{"formula": "USe2Br2", "sg": "P-1", "xc": "r2SCAN+rVV10", "magnitude of ms(U) with SOC [μB]": 1.89}
{"formula": "monoclinic MnSb2S4", "sg": "C2/m", "xc": "r2SCAN+rVV10", "magnitude of ms(Mn) with SOC [μB]": 4.28}
{"formula": "LiSc3I8", "sg": "R-3m", "xc": "r2SCAN+rVV10", "magnitude of ms(Sc) with SOC [μB]": 0.46, "total spin moment (SOC included) [μB per formula unit]": 2.00}
{"formula": "CrPt12Cu3", "sg": "P4/mmm", "xc": "r²SCAN", "magnitude of ms(Cr) with SOC [μB]": 3.06}